Q: What does PBE give for Ca3Al2N4 (space group C2/c)?
A: The mean electron mass is 1.30 electron masses.

Task: estimate the GFN1-xTB (tight binding) result for ZrSi4C5 (space group P3m1, trigonal).
Answer: lowest optical phonon at the zone centre (negative if imaginary) 50.01 cm⁻¹

Q: What does SevenNet-l3i5 (machine-learned potential) give for B1 gallium phosphide?
A: The shear modulus (Hill average) is 41.85 GPa, the Young's modulus (Hill average) is 107.3 GPa, the elastic constant C11 is 177.2 GPa, the elastic constant C12 is 34.11 GPa and the elastic constant C44 is 28.79 GPa.
Measurements on GaP (F-43m) find a shear modulus of 56.5 GPa and a Young's modulus of 140 GPa.

Task: estimate the optB88-vdW result for PbSb (space group P4/mmm).
Answer: volume 33.4 Å³ per atom

Task: estimate the rev-vdW-DF2 result for HfMoN2 (space group P-6m2, hexagonal).
Answer: density of states within about 0.2 eV of the Fermi level 0.305 states/eV per atom and mean Fermi velocity 2.329 10⁵ m/s

Q: What does PBE give for CrTiHfN3 (space group P3m1, trigonal)?
A: The volume is 10.0 Å³ per atom.

Task: estimate the PBEsol result for Ni4Si3Ge (space group Pm, monoclinic) (+1% uniaxial strain along [100]) (remark: doubtful: the k-mesh, or the interpolation on it, may be too coarse).
Answer: density of states within about 0.2 eV of the Fermi level 0.253 states/eV per atom

Q: What does PBE give for Nd3Ni6Ga2 (space group Im-3m, cubic)?
A: The lattice constant a is 9.043 Å.

Task: estimate the PBE result for Mn3Ni6InGa2 (space group P-3m1) (+1.2% biaxial strain in the (0001) plane).
Answer: density of states within about 0.4 eV of the Fermi level 0.692 states/eV per atom, spin polarisation near the Fermi level -28.85 %, largest spin moment on one atom 3.393 μB, energy relative to the unstrained cell 3.275 meV/atom and mean in-plane stress, positive in tension 3.433 GPa

Q: What does GW (G₀W₀@PBE) give for double perovskite cesium sodium yttrium chloride?
A: The theoretical band gap is 7.99 eV.

Task: estimate the HSE06 result for potassium hexafluoroplatinate(IV) (space group P-3m1, trigonal).
Answer: theoretical band gap 4.70 eV

Q: What does PBEsol give for BAlAsSb (space group P3m1, trigonal)?
A: The density of states within about 0.2 eV of the Fermi level is 0.265 states/eV per atom and the mean Fermi velocity is 5.398 10⁵ m/s.